DFT results

Within DD-PBE0 on HSE06 geometries, a defect pair of an O vacancy defect and a Zn vacancy defect in zinc(II) oxide (charge +2, spin 1, about Cs symmetry, nucleus: Zn with 4 O at 1.94 to 2.01 Å, 2.01 Å from the atom with the most spin, mean of 2 alike, the higher in isotropic coupling's size of 2 such) is found to have a quadrupole coupling eQVzz/h of ⁶⁷Zn of 16.7 MHz and a net spin on the atom (in its Voronoi cell) of 0.010 electrons.